{"compound": "Hg7SnAs4I6", "space_group": "P213", "system": "(100) surface", "method": "r2SCAN+rVV10", "specific surface energy [J/m²]": 0.4}
{"compound": "Cr₂GeSb₄O₁₃ (100) surface", "space_group": "Cc", "method": "r2SCAN+U", "specific surface energy [J/m²]": 0.7}
{"compound": "Sc4Ti3WN8", "space_group": "Pmmn", "system": "(011) surface", "method": "r2SCAN", "specific surface energy [J/m²]": 2.2}
{"compound": "K₂Ca₃Rh₉P₇ (112̄0) surface", "space_group": "P6̄", "method": "r2SCAN+rVV10", "specific surface energy [J/m²]": 1.1}
{"compound": "Ruddlesden–Popper Cs2SnI2Cl2", "space_group": "I4/mmm", "system": "(112) surface", "method": "r2SCAN+rVV10", "specific surface energy [J/m²]": 0.2}
{"compound": "LiZnCl₃ (011̄2) surface", "space_group": "R3̄", "method": "r2SCAN", "specific surface energy [J/m²]": 0.1}
{"compound": "LuIr₂B₂ (114) surface", "space_group": "I4/mmm", "method": "PBEsol", "specific surface energy [J/m²]": 2.2}
{"compound": "Pr₄O₃I₄ (010) surface", "space_group": "Pmm2", "method": "r2SCAN+rVV10", "specific surface energy [J/m²]": 0.9}
{"compound": "Cs₃YAs₂ (010) surface", "space_group": "Ibam", "method": "r2SCAN", "specific surface energy [J/m²]": 0.2}
{"compound": "Ni8P", "space_group": "Cmmm", "system": "(151) surface", "method": "LDA", "specific surface energy [J/m²]": 2.2}
{"compound": "Dy₃₁SbO₄₈ (022̄1) surface", "space_group": "R3", "method": "r2SCAN", "specific surface energy [J/m²]": 1.1}
{"compound": "GeTe₃ (021) surface", "space_group": "Pmm2", "method": "r2SCAN+rVV10", "specific surface energy [J/m²]": 0.2}